Simulation summary

Within DFT (PBEsol), TeMoO6 [P4/mmm] (at 1.5 GPa) is found to have a cell length a of 3.787 Å, a unit-cell parameter c of 7.567 Å, a mass density of 4.890 g/cm3, a mean nearest-neighbor separation of 1.887 Å, a shortest Mo nearest-neighbour distance of 1.875 Å and a d_max from Mo to its first coordination shell of 1.893 Å.